When the band of the torsion of OH bonded to Hf (one mode per cell) at the reacting site before the step Hf-O-H* + SiH3(NiPr2) → Hf-O-SiH3* + HNiPr2 (earlier: HfCl4 binds at O-H and loses Cl as HCl, then H2O replaces the grafted group's Cl with OH, releasing HCl (three times)) on low-cristobalite SiO2(101) (single-silanol coverage: 4.9 nm⁻²) (1.6 nm² surface cell) is calculated with r²SCAN+rVV10 (remark: less sure, as it couples to atoms that were held), the contrib. of named motion to band is 79 %.

We ran PBE0-D3(BJ) on gaseous PH2(NEtMe) and found that its μ is 1.48 D, its highest occupied molecular orbital (HOMO) energy is -6.51 eV, its calculated frontier orbital energy gap is 6.24 eV, its zero point energy is 338.1 kJ/mol, its S⦵(298 K) is 350 J/(mol K) and its harmonic wavenumber of the strongest infrared band is 2272 cm^-1.